Simulation summary

We ran r²SCAN+U+rVV10 shifted to the HSE06 gap on Fe2OsCl8 (P-1, no. 2) and found that its n(0) is 2.18, its electronic dielectric constant is 4.79, its real refractive index (589 nm) is 2.09, its zero-frequency electronic birefringence Δn(0) is 0.381, its Δn(589 nm) is 0.278 and its direct optical absorption onset E_onset at 1 μm⁻¹ is 1.32 eV.
We ran r²SCAN+U on Fe(SO4)F (C2/c) (at 300 K) and found that its frequency below which phonons contribute 90% of κL is 229 cm⁻¹.
When Ti2Mn2Ir2GaGe (P-4m2, no. 115) is calculated with r²SCAN + SOC, the orbital contribution to the Mn magnetic moment with spins oriented along the c axis is 0.044 μ_B, the μ_orb of Mn (spins ∥ a) is 0.026 μ_B and the μ_orb of Ir (spins ∥ a) is -0.006 μ_B.
We ran r2SCAN meta-GGA on Na2Li2OsO6 (P-31m, no. 162) and found that its electric field gradient Vzz at Os is 1.98 ×10²¹ V/m², its Os-site field-gradient asymmetry parameter is 0.00, its Os NQCC (absolute value) is 41.2 MHz and its max. NQR freq. (Os) is 20.6 MHz.